With HSE06-D3//r2SCAN+rVV10, we obtain for WCl₅/r-TiO₂(110) (clean) (intact molecule, surface coverage 0.87 nm^-2) (remark: not checked against measurements; the program warned about an electronic state; the gap nearly closes, so it's sensitive to the cell and method; depends on the slab's thickness; at best metastable, as a reacted form is lower in r2SCAN+rVV10) a ΔE_ads (negative means binding) of -1.27 eV. With HSE06, we obtain for N on the O site neighboring an O vacancy in bixbyite In₂O₃ in Ia3̄ (N↑ − N↓ equivalent to 0 μB at q = +3 and 1 μB at q = +2, higher-lying local minimum at q = +2) (remark: one charge is never the lowest (negative U); the pair isn't bound at some charges; depends on the cell's size; from an extrapolated curve; such values missed their lab check) a reorganisation energy λ for q = +2, starting at the q = +3 equilibrium geometry of 0.26 eV and a HR factor, q = +2, starting at the q = +3 geometry of 6.5.